{"formula": "monoclinic MgC₂O₄", "sg": "P2₁/c", "xc": "r²SCAN", "largest principal value of the r2SCAN BTE lattice thermal conductivity tensor at 300 K [W/m-K]": 11.03}
{"formula": "SnP2Se6", "sg": "R3", "xc": "r²SCAN+rVV10", "largest principal value of the r2SCAN BTE lattice thermal conductivity tensor at 300 K [W/m-K]": 2.89}
{"formula": "HgZnTeSe", "sg": "R3m", "xc": "r²SCAN+rVV10", "largest principal value of the r2SCAN BTE lattice thermal conductivity tensor at 300 K [W/m-K]": 1.66}
{"formula": "tetragonal silver zinc indium telluride (AgZn₂InTe₄)", "sg": "I4̄2m", "xc": "r²SCAN+rVV10", "largest principal value of the r2SCAN BTE lattice thermal conductivity tensor at 300 K [W/m-K]": 3.79, "isotope effect P = κ_pure/κ_nat − 1 on the lattice thermal conductivity at 300 K in vdW-corrected r2SCAN [%]": 0.9}
{"formula": "α-AgAlO₂", "xc": "r²SCAN", "largest principal value of the r2SCAN BTE lattice thermal conductivity tensor at 300 K [W/m-K]": 45.93}
{"formula": "orthorhombic hafnium tin oxide (HfSnO₄)", "sg": "Cmmm", "xc": "r²SCAN", "largest principal value of the r2SCAN BTE lattice thermal conductivity tensor at 300 K [W/m-K]": 46.77, "r2SCAN gain in phonon thermal conductivity at 300 K with all elements monoisotopic [%]": 1.89}
{"formula": "tetragonal NbO(AsO₄)", "sg": "P4/n", "xc": "r²SCAN", "largest principal value of the r2SCAN BTE lattice thermal conductivity tensor at 300 K [W/m-K]": 10.86}
{"formula": "orthorhombic LaInO3", "sg": "Pnma", "xc": "r²SCAN", "largest principal value of the r2SCAN BTE lattice thermal conductivity tensor at 300 K [W/m-K]": 3.93}
{"formula": "tetragonal Cu₂BeSiTe₄", "sg": "I4̄2m", "xc": "r²SCAN", "largest principal value of the r2SCAN BTE lattice thermal conductivity tensor at 300 K [W/m-K]": 14.42}
{"formula": "ZnGaPS", "sg": "R3m", "xc": "r²SCAN", "largest principal value of the r2SCAN BTE lattice thermal conductivity tensor at 300 K [W/m-K]": 33.02}
{"formula": "LaVN3", "sg": "P21/c", "case": "temperature: 300", "xc": "r²SCAN", "largest principal value of the r2SCAN BTE lattice thermal conductivity tensor at 300 K [W/m-K]": 5.16, "average lattice thermal conductivity κL at 300 K without isotope scattering (Boltzmann transport equation, r2SCAN) [W/m-K]": 4.32, "τ_4ph⁻¹/τ_tot⁻¹ for heat-carrying modes (r2SCAN-BTE, T = 300 K) [%]": 4.7, "κ-weighted median phonon MFP (r2SCAN, BTE, 300 K) [nm]": 47.2, "κ_lat along the a axis at 300 K from the phonon Boltzmann equation in r2SCAN [W/m-K]": 4.42, "lattice thermal conductivity along the b axis at 300 K (BTE, r2SCAN) [W/m-K]": 3.62}
{"formula": "trigonal lutetium silver telluride (LuAgTe₂)", "sg": "P3m1", "xc": "r²SCAN", "largest principal value of the r2SCAN BTE lattice thermal conductivity tensor at 300 K [W/m-K]": 0.92}
{"formula": "orthorhombic barium samarium oxide (BaSm₂O₄)", "sg": "Pnma", "xc": "r²SCAN", "largest principal value of the r2SCAN BTE lattice thermal conductivity tensor at 300 K [W/m-K]": 6.24}
{"formula": "orthorhombic strontium phosphide (Sr₃P₄)", "sg": "Fdd2", "case": "temperature: 300", "xc": "r²SCAN", "largest principal value of the r2SCAN BTE lattice thermal conductivity tensor at 300 K [W/m-K]": 2.57, "average lattice thermal conductivity κL at 300 K without isotope scattering (Boltzmann transport equation, r2SCAN) [W/m-K]": 2.31, "τ_4ph⁻¹/τ_tot⁻¹ for heat-carrying modes (r2SCAN-BTE, T = 300 K) [%]": 7.5, "κ-weighted median phonon MFP (r2SCAN, BTE, 300 K) [nm]": 40.7, "κ_lat along the a axis at 300 K from the phonon Boltzmann equation in r2SCAN [W/m-K]": 2.33, "lattice thermal conductivity along the b axis at 300 K (BTE, r2SCAN) [W/m-K]": 2.01}
{"formula": "rhombohedral calcium lutetium oxide (Ca₃Lu₄O₉)", "sg": "R3", "xc": "r²SCAN", "largest principal value of the r2SCAN BTE lattice thermal conductivity tensor at 300 K [W/m-K]": 3.76}
{"formula": "monoclinic cadmium beryllium telluride (CdBe₂Te₃)", "sg": "Cc", "xc": "r²SCAN", "largest principal value of the r2SCAN BTE lattice thermal conductivity tensor at 300 K [W/m-K]": 8.05}